Simulation summary

Formula, Symmetry, Theory, Result
tetragonal Rh2SrBaN2, "P-4m2, No. 115", DFT-r2SCAN, interband part of Im ε(ω) at a photon energy of 0.5 eV 24; interband part of Im ε(ω) at a photon energy of 0.75 eV 11; interband part of Im ε(ω) at a photon energy of 1 eV 7.0; interband part of Im ε(ω) at a photon energy of 1.25 eV 6.2; interband part of Im ε(ω) at a photon energy of 1.5 eV 6.4; interband part of Im ε(ω) at a photon energy of 2 eV 4.0
tetragonal Bi4BaO6Br2, "I4/mmm, No. 139", r2SCAN+rVV10, interband part of Im ε(ω) at a photon energy of 0.5 eV 0.13; interband part of Im ε(ω) at a photon energy of 0.75 eV 0.60; interband part of Im ε(ω) at a photon energy of 1 eV 0.80; interband part of Im ε(ω) at a photon energy of 1.25 eV 0.69; interband part of Im ε(ω) at a photon energy of 1.5 eV 0.64; interband part of Im ε(ω) at a photon energy of 2 eV 1.0
orthorhombic Sn3Rh, "Cmce, No. 64", DFT-r2SCAN, interband part of Im ε(ω) at a photon energy of 3 eV 19; interband part of Im ε(ω) at a photon energy of 5 eV 8.9
monoclinic Zr2HfYP4, "P2/m, No. 10", DFT-r2SCAN, interband part of Im ε(ω) at a photon energy of 3 eV 10; interband part of Im ε(ω) at a photon energy of 5 eV 9.9
rhombohedral Au4MgSc2Y, "R-3m, No. 166", DFT-r2SCAN, interband part of Im ε(ω) at a photon energy of 0.5 eV 98; interband part of Im ε(ω) at a photon energy of 0.75 eV 82; interband part of Im ε(ω) at a photon energy of 1 eV 45; interband part of Im ε(ω) at a photon energy of 1.25 eV 22; interband part of Im ε(ω) at a photon energy of 1.5 eV 14; interband part of Im ε(ω) at a photon energy of 2 eV 10
monoclinic Y6BTe5, "C2/m, No. 12", r2SCAN+rVV10, interband part of Im ε(ω) at a photon energy of 3 eV 6.0; interband part of Im ε(ω) at a photon energy of 5 eV 9.5
tetragonal Au8Pt, "I4/mmm, No. 139", DFT-r2SCAN, interband part of Im ε(ω) at a photon energy of 0.5 eV 116; interband part of Im ε(ω) at a photon energy of 0.75 eV 36; interband part of Im ε(ω) at a photon energy of 1 eV 13; interband part of Im ε(ω) at a photon energy of 1.25 eV 9.8; interband part of Im ε(ω) at a photon energy of 1.5 eV 11; interband part of Im ε(ω) at a photon energy of 2 eV 10
PrAl2Si2, P-3m1, DFT-r2SCAN, interband part of Im ε(ω) at a photon energy of 0.5 eV 4.0; interband part of Im ε(ω) at a photon energy of 0.75 eV 15; interband part of Im ε(ω) at a photon energy of 1 eV 18; interband part of Im ε(ω) at a photon energy of 1.25 eV 18; interband part of Im ε(ω) at a photon energy of 1.5 eV 17; interband part of Im ε(ω) at a photon energy of 2 eV 14
orthorhombic Pd5Sr2Si3, "Ibam, No. 72", DFT-r2SCAN, interband part of Im ε(ω) at a photon energy of 3 eV 6.0; interband part of Im ε(ω) at a photon energy of 5 eV 4.9
cubic Pt4LaSi12, "Im-3, No. 204", DFT-r2SCAN, interband part of Im ε(ω) at a photon energy of 0.5 eV 109; interband part of Im ε(ω) at a photon energy of 0.75 eV 67; interband part of Im ε(ω) at a photon energy of 1 eV 43; interband part of Im ε(ω) at a photon energy of 1.25 eV 22; interband part of Im ε(ω) at a photon energy of 1.5 eV 13; interband part of Im ε(ω) at a photon energy of 2 eV 11
orthorhombic BiTiZr, "Cmcm, No. 63", DFT-r2SCAN, interband part of Im ε(ω) at a photon energy of 3 eV 17; interband part of Im ε(ω) at a photon energy of 5 eV 11
tetragonal Pd2SrBa2, "P4/mbm, No. 127", DFT-r2SCAN, interband part of Im ε(ω) at a photon energy of 0.5 eV 40; interband part of Im ε(ω) at a photon energy of 0.75 eV 26; interband part of Im ε(ω) at a photon energy of 1 eV 25; interband part of Im ε(ω) at a photon energy of 1.25 eV 22; interband part of Im ε(ω) at a photon energy of 1.5 eV 16; interband part of Im ε(ω) at a photon energy of 2 eV 14
tetragonal AlIrTa, "I4mm, No. 107", DFT-r2SCAN, interband part of Im ε(ω) at a photon energy of 3 eV 20; interband part of Im ε(ω) at a photon energy of 5 eV 13
SbAs2, C2/m, r2SCAN+rVV10, interband part of Im ε(ω) at a photon energy of 0.5 eV 9.5; interband part of Im ε(ω) at a photon energy of 0.75 eV 10; interband part of Im ε(ω) at a photon energy of 1 eV 8.6; interband part of Im ε(ω) at a photon energy of 1.25 eV 7.8; interband part of Im ε(ω) at a photon energy of 1.5 eV 8.3; interband part of Im ε(ω) at a photon energy of 2 eV 10
rhombohedral BiFeLa3, "R3m, No. 160", r2SCAN+rVV10, interband part of Im ε(ω) at a photon energy of 0.5 eV 21; interband part of Im ε(ω) at a photon energy of 0.75 eV 21; interband part of Im ε(ω) at a photon energy of 1 eV 24; interband part of Im ε(ω) at a photon energy of 1.25 eV 18; interband part of Im ε(ω) at a photon energy of 1.5 eV 18; interband part of Im ε(ω) at a photon energy of 2 eV 18
Zr3CuS, Cmcm, DFT-r2SCAN, interband part of Im ε(ω) at a photon energy of 3 eV 10; interband part of Im ε(ω) at a photon energy of 5 eV 7.5
Ba2Au4Zn3In, P-4m2, DFT-r2SCAN, interband part of Im ε(ω) at a photon energy of 3 eV 6.0; interband part of Im ε(ω) at a photon energy of 5 eV 5.4
Ca2Pt4InGa3, P-4m2, DFT-r2SCAN, interband part of Im ε(ω) at a photon energy of 0.5 eV 96; interband part of Im ε(ω) at a photon energy of 0.75 eV 59; interband part of Im ε(ω) at a photon energy of 1 eV 43; interband part of Im ε(ω) at a photon energy of 1.25 eV 31; interband part of Im ε(ω) at a photon energy of 1.5 eV 23; interband part of Im ε(ω) at a photon energy of 2 eV 17
Pd2ZnIn2, P-3m1, DFT-r2SCAN, interband part of Im ε(ω) at a photon energy of 0.5 eV 40; interband part of Im ε(ω) at a photon energy of 0.75 eV 19; interband part of Im ε(ω) at a photon energy of 1 eV 15; interband part of Im ε(ω) at a photon energy of 1.25 eV 9.9; interband part of Im ε(ω) at a photon energy of 1.5 eV 8.8; interband part of Im ε(ω) at a photon energy of 2 eV 11
hexagonal RuHfGe, "P-62m, No. 189", DFT-r2SCAN, interband part of Im ε(ω) at a photon energy of 0.5 eV 16; interband part of Im ε(ω) at a photon energy of 0.75 eV 26; interband part of Im ε(ω) at a photon energy of 1 eV 22; interband part of Im ε(ω) at a photon energy of 1.25 eV 17; interband part of Im ε(ω) at a photon energy of 1.5 eV 18; interband part of Im ε(ω) at a photon energy of 2 eV 21
tetragonal In4Au3AgLa2, "P-4m2, No. 115", DFT-r2SCAN, interband part of Im ε(ω) at a photon energy of 0.5 eV 56; interband part of Im ε(ω) at a photon energy of 0.75 eV 33; interband part of Im ε(ω) at a photon energy of 1 eV 22; interband part of Im ε(ω) at a photon energy of 1.25 eV 17; interband part of Im ε(ω) at a photon energy of 1.5 eV 20; interband part of Im ε(ω) at a photon energy of 2 eV 14
Heusler InCu2Pr, -, DFT-r2SCAN, interband part of Im ε(ω) at a photon energy of 3 eV 13; interband part of Im ε(ω) at a photon energy of 5 eV 10
Y2MgIn, P4/mmm, DFT-r2SCAN, interband part of Im ε(ω) at a photon energy of 0.5 eV 9.5; interband part of Im ε(ω) at a photon energy of 0.75 eV 19; interband part of Im ε(ω) at a photon energy of 1 eV 29; interband part of Im ε(ω) at a photon energy of 1.25 eV 30; interband part of Im ε(ω) at a photon energy of 1.5 eV 30; interband part of Im ε(ω) at a photon energy of 2 eV 18
tetragonal AgScLa2O, "P4/mmm, No. 123", DFT-r2SCAN, interband part of Im ε(ω) at a photon energy of 3 eV 6.9; interband part of Im ε(ω) at a photon energy of 5 eV 4.4